Simulation summary

According to r2SCAN+rVV10, a neutral Pb atom on Si's site in clean Si(001) 2×1 surface, four-dimer cell (1.18 nm² cell) (remark: this method missed its lab check) has a ΔE_seg (L9 → L1, surface layer), <0 favourable of -1.74 eV, an energy of the atom in the second layer relative to the ninth layer of -0.51 eV, an E_seg(9→3), inter-row site, negative = favourable of -0.42 eV, a ΔE(9→3) under a dimer row, negative when favorable of -0.23 eV, a fourth-layer segregation energy between the dimer rows, referenced to the ninth layer, negative if favourable of -0.29 eV and an E(layer 4, under a dimer row) − E(layer 9) of 0.09 eV.
At the HSE06-D3(BJ)//r2SCAN+rVV10 level, a neutral N atom on Ge's site in hydrogen-terminated Ge(001)-2×1 surface (1.28 nm² cell) (remark: r2SCAN+rVV10 missed its lab check; may include the trapping of the dopant's carrier) shows a ΔE_seg (L9 → L1, surface layer), <0 favourable of -1.59 eV, a ΔE(9→3) under a dimer row, negative when favorable of -0.66 eV, an E(layer 4, under a dimer row) − E(layer 9) of -0.38 eV, a segregation energy from layer 9 to layer 6, negative if favorable of -0.03 eV and a segregation energy from the ninth atomic layer to the top atomic layer, with that site's H released to the gas as ½ H₂, negative if favourable of -1.37 eV.